Simulation summary

formula, symmetry, theory, bandwidth of hyperbolic dispersion [eV], absorptive part ε2 of the interband dielectric function averaged from 800 to 2500 nm
TiMo₃, #71, r2SCAN, 0.00, 55
CaZn₁₁Ge, #12, r2SCAN, 0.00, 78
Mg4Al3, C2/m, r2SCAN, 0.00, 60
CuSc₆Se₅, #12, r2SCAN, 0.00, 23
Sr₂Ir₃InGa₄, #115, r2SCAN, 0.00, 41
Ag₂ZnIn, #123, r2SCAN, 0.00, 43
Mg₃IrAg₂In₃, #189, r2SCAN, 0.00, 58
Sr2LaPd4Sn3, P-4m2, r2SCAN, 0.00, 32
La₆In₅Sn, #65, r2SCAN, 0.00, 42
HfTi4Cu, P4/mmm, r2SCAN, 0.00, 50
ordered Hf₀.₇Zr₀.₃, #71, r2SCAN, 0.00, 38
La₄ZnAl₃, #166, r2SCAN, 0.00, 30
Ba₄BiBr₃, #65, r2SCAN+rVV10, 0.00, 2.9
Y₂In₂AlSn₃, #47, r2SCAN, 0.00, 49
TbB4, P4/mbm, r2SCAN, 0.00, 29
ordered AuIn₀.₅Al₁.₅, #115, r2SCAN, 0.00, 11